silylated alpha-cristobalite SiO2 (101) surface, 2.4 O-SiMe3 and 2.4 OH per square nanometer, etch step (*O)Si(CH3)3 + COF2(g) → (*O)SiF(CH3)2 + CH3(COF)(g) (COF2 replacing CH3), lateral cell area of 1.63 nm²
functional: r²SCAN+rVV10
remark: not checked against measurements; a better way to the gas may need less
desorption energy of the product molecule: 0.62 eV